Calculated properties

[GGA-PBEsol] In6AlP6As (space group R3m, rhombohedral), neutral lithium interstitial defect, relative to the pure elements, supercell of 42 atoms (remark: doubtful: it relaxed to a cell whose proportions differ from the given one's by over 8%): ΔEf = 0.02 eV
[OFR2] Ta3WC3 (space group R3m, rhombohedral), neutral vacant tantalum site (site 2 of 3), relative to the pure elements, supercell of 28 atoms (remark: doubtful: it includes the strain energy of another functional's geometry): ΔEf = 3.86 eV